Calculated properties

PBEsol predicts that SrPdP [P-6m2] has a Debye temperature from elastic wave velocities of 301.3 K. r2SCAN predicts that MnInGaTe4 [I-4] (remark: not the ground state) has a Debye temperature from elastic wave velocities of 177.4 K. PBEsol gives La2AsTe [R-3m, No. 166] a Debye temperature from elastic wave velocities of 247.3 K. GAM predicts that Ba2ZnO2ClBr [I4mm] has a Debye temperature from elastic wave velocities of 228.0 K.